## gaseous Sb(vinyl), name: vinylantimony
r2SCAN-D4//ωB97X-D3(BJ) results
remark: the singlet is spin-contaminated, so the true gap is probably about twice this
electronic energy difference (singlet minus triplet): 0.26 eV

## H-passivated Si(001)-(2×1) with +3.0% biaxial in-plane strain, reaction Si2H6(g) + H* → SiH3* + SiH4(g) (exchange with a surface group; the molecule's Si atom gives one of its own H atoms to the leaving group, and takes the surface's) at a surface Si atom, 2.51 nm² cell
RPBE//r2SCAN+rVV10 results
remark: not checked against measurements
activation energy with respect to the adsorbed reactant: 1.66 eV
transition state energy with respect to the isolated reactants: 2.01 eV
reverse activation barrier measured from the adsorbed final state: 1.97 eV
energetic span δE, max(E_j − E_i) with state j after state i, desorption included: 2.01 eV

## antipolar Pbca phase of HfO2 with 12.5% of the cations replaced by Si, layer by layer, in adjacent cation planes normal to the b axis of the ferroelectric phase, stress-free, Hf28Si4O64 cell
r2SCAN results
remark: not checked against measurements
calculated band gap (counting any defect levels): 4.17 eV

## amorphous mixed oxide of indium, gallium and zinc in the atomic proportions 1:3:6, Ga atom (neighbours O at 1.80, 1.82, 1.85 and 2.01 Å; nearest metal Zn at 2.87 Å; 2.4 Å from the defect) at interstitial H (charge +1; as a hydroxyl; nearest metals Ga at 2.4 Å, In at 2.6 Å, In at 2.6 Å, Zn at 2.7 Å and Zn at 2.9 Å)
r2SCAN results
remark: not checked against measurements; a learned potential made the glass; without the cell's charged background, about 0.2 eV higher per unit of positive charge; with the core hole its sign may differ
ΔE_B(Ga 1s, initial state) with respect to the pristine-film Ga average: 0.05 eV
initial-state chemical shift of the Ga 1s XPS binding energy from the same atom's defect-free value: 0.54 eV

## reaction MoOCl4* + SiCl3* → MoOCl3* + SiCl4* on Si-terminated hexagonal MoSi2(10-11)
harmonic transition-state theory on RPBE//rev-vdW-DF2 results
remark: further bonds break past the saddle
log10 k_fwd (s⁻¹ per site, unit coverages) at 200 °C: 3.1
log10 k_fwd (s⁻¹ per site, unit coverages) at 300 °C: 4.9
log10 k_fwd (s⁻¹ per site, unit coverages) at 400 °C: 6.2
lg(k_rev/s⁻¹) at 300 °C, site-normalised, unit coverages: 0.1

## iridium in Fm-3m, Ir vacancy (V_Ir) diffusion, self-diffusion
PBEsol on r2SCAN geometries results
intrinsic diffusion activation energy (equilibrium vacancies): 4.61 eV

## amorphous Ga-Zn oxide (Ga:Zn = 1:1), Zn atom (neighbours O at 1.98, 1.99, 2.02 and 2.09 Å; nearest metal Ga at 2.98 Å; 4.38 Å from the defect) at an O vacancy (charge +1; the missing O was bonded to 4 Zn; nearest metals Zn at 1.9 Å, Zn at 1.9 Å, Zn at 2.1 Å, Zn at 2.8 Å and Ga at 3.3 Å)
r2SCAN results
remark: not checked against measurements; a learned potential made the glass; the isotropic part lacks core polarization; this form is never the stable one in HSE06
⁶⁷Zn Fermi contact coupling constant: 14.9 MHz
⁶⁷Zn hyperfine principal value (smallest in magnitude): 14.3 MHz
intermediate-magnitude principal value of the ⁶⁷Zn hyperfine tensor: 14.7 MHz
largest-magnitude principal value of the ⁶⁷Zn hyperfine tensor: 15.8 MHz

## gaseous ScH(NHMe)2⁻, doublet, anion of: hydridobis(methylamido)scandium
ωB97X-D3(BJ) results
E_ZPE: 2.973 eV

## first intermediate in the aqueous cleavage of the Ti-N bond of Ti(OH)3-NHTi(OH)3 (a cluster model of the oxidised surface of a nitride of Ti) by oxalic acid, 3 further explicit waters, etchant at 1 mol/L, a path on which the metal first binds the new group; at this point: with the bond whole and a new group other than water on the metal
B3LYP-D4/C-PCM results
interatomic distance r(Ti-N) for the bond to the departing group: 2.169 angstrom

## a 6-atom Pt cluster on Cu(100), lowest heaped or upright form
r2SCAN+rVV10 results
r_min(Pt-Pt) within the cluster: 2.54 angstrom
minimum distance to surface Cu atoms: 2.45 angstrom
Bader charge transfer from the cluster to the support (positive when the cluster loses electrons): -1.84 e
total Hirshfeld spin moment of the cluster: 0.0 Bohr magnetons
E_adh (vs. isolated cluster at its as-adsorbed geometry, positive if bound): 16.98 eV

## non-crystalline In-Zn oxide of metal composition In:Zn = 1:1, In atom (bonded to 6 O at 2.06 to 2.38 Å), defect-free, quenched sample 1
r2SCAN with semicore states results
remark: such values missed their lab check, which had only other elements; a learned potential made the glass; the sign means little, as η is near 1
indium-115 quadrupolar coupling C_Q: -78 MHz

## H/RuAl(110) with 1.0 H atoms nm⁻² adsorbed on the originally clean surface, reaction 1/2 H2(g) → H(surface), 1.00 nm² cell
RPBE//r2SCAN+rVV10 results
remark: r2SCAN+rVV10 missed its lab check; r2SCAN+rVV10's magnetism here may be an artefact
integral reaction energy at this coverage, averaged from zero coverage: -0.51 eV

## the aqueous cleavage of the Si-N bond of Si(NH2)3-NHBH2 (a cluster model of SiBN) by HF, 3 further explicit waters, etchant at 1 mol/L, associative path
LC-ωPBE-D3(BJ)/SMD//B3LYP-D4 results
remark: this method missed its lab check
ΔG of the product complex vs. separated reactants (25 °C): -90.4 kJ mol⁻¹

## BaIr2P2 in I4/mmm, r2SCAN structure
r2SCAN + Boltzmann transport with a constant mean free path results
remark: this method missed its lab check
1/(e·abs(mean R_H)) at 295 K: 14.1 ×10²² cm⁻³
μ_H/λ at 295 K (mean free path λ in nm): 0.294 cm²/(V s)

## baddeleyite (zirconium(IV) oxide), Sn_Zr, charge -2
r2SCAN results
remark: such values missed their lab check
initial-state O 1s core-level binding energy shift relative to the pristine crystal for an atom 3.6 Å from the defect center: -0.25 eV
initial-state O 1s core-level binding energy shift relative to the pristine crystal for an atom 4.4 Å from the defect center: -0.49 eV
initial-state O 1s core-level binding energy shift relative to the pristine crystal for an atom 4.5 Å from the defect center: -0.47 eV

## pair of neutral C and Sn atoms in vacuum, lowest electronic state found, head-on collision, by centre-of-mass energy
scalar-relativistic CCSD(T) results
remark: not checked against measurements
classical turning point at 1000 eV: 0.4254 angstrom
classical turning point at 3000 eV: 0.2712 angstrom